First-principles data

* S2 Se2 Ti1 Zr1, free-standing 2D crystal, +1% uniaxial strain in its plane, at right angles to a shortest lattice vector: GFN1-xTB (tight binding) strain energy E_s 0.525 meV/atom, uniaxial stress as force per unit width (positive for tension) 0.437 N/m